First-principles data

Al3Mn (Cmcm, no. 63), (111) face | r²SCAN | work function Φ 4.27 eV